{"compound": "amorphous In-Zn oxide (In:Zn = 1:5)", "system": "Zn atom (bonded to 4 O; 3.72 Å from the defect) at an O vacancy holding one H (charge +1; as H on metal; the missing O was bonded to 4 Zn; nearest metals Zn at 1.9 Å, Zn at 2.0 Å, Zn at 2.0 Å, Zn at 2.8 Å and Zn at 3.1 Å)", "method": "HSE06 on r2SCAN geometries", "remark": "such values missed their lab check; a learned potential made the glass", "quadrupole coupling C_Q of ⁶⁷Zn [MHz]": 34.7}